DFT results

1. methylated a-SiO2 representing SiOCH, with surface densities of 2.8 nm⁻² for Si-CH3 and 1.4 nm⁻² for OH, reaction Ru(cymene)(chd) → Ru(cymene)* + chd (Ru(cymene)(chd) = (1,3-cyclohexadiene)(p-cymene)ruthenium), 1.45 nm² supercell, gas pressure 10 Pa: transition-state theory on rev-vdW-DF2//r2SCAN+rVV10 (remark: this method missed its lab check on sticking probabilities; a higher saddle may lie on the way; a lower path may exist; an upper limit; one patch of a glass that a learned potential made; the slab may have a lower form; with estimated vibrations) log10 k_fwd (k_fwd in s⁻¹, adsorbed reactant) at 250 °C -22.5